Computed values

Within GGA-PBEsol, LiTiV2N4 (space group Cmmm) is found to have a shear modulus μ of 194 GPa and an elastic modulus of 468 GPa. Within r²SCAN+rVV10, zinc-blende cadmium selenide (space group F-43m) is found to have a shear modulus μ of 14 GPa and an elastic modulus of 40 GPa. Experiment gives CdSe (F-43m) a Young's modulus of 53 GPa (film, on GaSb (211)B substrate, nanoindentation). Experiment gives CdSe (P63mc) a shear modulus of 15 GPa (polycrystal, 298 K). Within r²SCAN+rVV10, Rb2Na3InO4 (space group Pnnm) is found to have a shear modulus μ of 25 GPa and an elastic modulus of 65 GPa. NaTlF4 (space group P6_3mc) was studied in r²SCAN, where its shear modulus μ equals 22 GPa and its elastic modulus equals 58 GPa.